Simulation summary

With LAK, we obtain for AlGaCO (P3m1) (uniaxial strain ε = +1.2% along [0001]) a calculated E_gap of 0.00 eV.
Calculations on Ge₂Bi₂Te₅ (Cm) with HSE06@PBE (remark: doubtful: the k-points may have missed a band edge, or a crossing of bands) yield a calculated E_gap of 0.46 eV.
Calculations on TiVFe2 (P4/mmm) (+3.6% uniaxial strain along [001], other dimensions held) with DFT-PBEsol yield a calculated E_gap of 0.00 eV.
Calculations on MoTaAs₂I₂ (Cm) with PBE+D3(BJ) yield a calculated E_gap of 0.00 eV.
With DFT-r2SCAN, we obtain for CdAg₂ (I4/mmm) a calculated E_gap of 0.00 eV.
With WC, we obtain for NbNaO₂S (P4/mmm) a calculated E_gap of 0.88 eV.
Calculations on ordered Sn₀.₂₅Ge₀.₇₅O₂ (C2/m) with DFT-PBEsol yield a calculated E_gap of 0.84 eV.
With DFT-HSE06, we obtain for an ultrathin sheet of BSb (biaxial in-plane strain ε = +3.6%) a calculated E_gap of 0.69 eV.